Calculated properties

With DFT-PBEsol, we obtain for a (001)-oriented slab of CoNi (t_film ≈ 8 Å, surface ∥ parent {10-11}_hex) a net magnetic moment μ of 1.2 μ_B/atom.
With HSE03, we obtain for a boron substitutional on carbon (site 2 of 3) in Hf4Zr3C3N4 (Cm) (substitution level 1/9) a D(E) averaged from about 0.4 eV below to about 0.4 eV above E_F of 0.207 states/eV per atom.
With DFT-HSE06, we obtain for the (110) face of HfZr3VN5 (I4mm) (6.7-Å-thick slab) (remark: not the ground state) a net magnetic moment μ of 0.2 μ_B/atom.
Calculations on a rhodium substitutional on niobium in rocksalt niobium carbide (Fm-3m) (substitution level 1/27) with AM05 yield a D(E) averaged from about 0.4 eV below to about 0.4 eV above E_F of 0.408 states/eV per atom.
Calculations on MgCd4Se2Te3 (R3m) with PET-MAD-S 1.6 (machine-learned potential) yield an E_form of -0.7 eV per atom.
Calculations on AlB2-type zirconium diboride (P6/mmm) with AM05 yield a D(E) averaged from about 0.4 eV below to about 0.4 eV above E_F of 0.104 states/eV per atom.
Calculations on a neutral C vacancy (site 4 of 7) in Hf3Nb3TiC7 (Cm) (42-atom cell) with DFT-r2SCAN yield a mean outward NN displacement Δr around the defect of 0.126 Å and a largest atomic shift in the host crystal of 0.158 Å.
With PET-OMat-S (machine-learned potential), we obtain for In3Ga5NAs7 (P1) an E_form of -0.1 eV per atom.
With DFT-HSE06, we obtain for the (010) face of AcCN2F (P21/m) (8.2-Å-thick slab) a computed VBM–CBM gap of 4.4 eV.
Calculations on Sr4NiO6 (R-3c) with DFT-r2SCAN yield a computed largest gap near E_F of 2.304 eV and a computed highest occupied to lowest unoccupied eigenvalue gap of 1.599 eV.
Calculations on the (10-10) face of YScO2 (R-3m) (10.2-Å-thick slab) with DFT-r2SCAN yield a surface formation energy of 1.2 J/m2.
Calculations on a silicon substitutional on carbon in Sc2CF2 (P-3m1) (x_Si = 25%) with v2-sregTM yield a computed largest gap near E_F of 0.284 eV and a computed highest occupied to lowest unoccupied eigenvalue gap of 0.284 eV.
With r2SCAN-L, we obtain for Ga substituting for Al (next to 3 Al and 5 Au) in Sr2Au5Al5 (Pmmm) (1 in 10) (remark: doubtful: it includes the strain energy of another functional's geometry) a ΔE_sub of 0.2 eV.
Calculations on MnFe2Ni3 (P4/nmm) with SevenNet-0 (machine-learned potential) yield a mean atomic volume of 11 Å^3/atom.
With TASK, we obtain for a magnesium substitutional on lead in galena (lead sulfide) (x_Mg = 3.7%) a computed largest gap near E_F of 1.507 eV and a computed highest occupied to lowest unoccupied eigenvalue gap of 1.507 eV. Experiment gives undoped PbS (galena, Fm-3m) a band gap of 0.4 eV.
With DFT-PBEsol, we obtain for Si substituting for Al (site 2 of 2) in InAlSb2 (R3m) (1 in 8) a ΔE_sub of 1.3 eV.